Computed values

Tb<sub>3</sub>GaO<sub>6</sub> in Cmc2<sub>1</sub>, orthorhombic, T/K = 300 | r²SCAN | frequency below which heat is carried in 100 nm grains (50%): 65 cm-1 | frequency below which heat is carried in 100 nm grains (90%): 187 cm-1